Calculated properties

compound, symmetry, system, theory, result
orthorhombic Ca₂FeO₄ (calcium iron oxide), No. 61, -, r2SCAN+U, ρ 3.96 g/cc; decomposition energy (negative if stable) -1 meV atom⁻¹
MnSnI4, C2/m, -, r2SCAN+U+rVV10, ρ 5.02 g/cc; decomposition energy (negative if stable) 16 meV atom⁻¹
LiF3, P6222, no spin, DFT-PBE, ρ 1.71 g/cc; cohesive energy 2.68 eV per atom
orthorhombic V₄B₃C₂, No. 63, -, DFT-PBE, ρ 5.55 g/cc; decomposition energy (negative if stable) 29 meV atom⁻¹; cohesive energy 6.88 eV per atom; D(E_F) 0.32 per eV per atom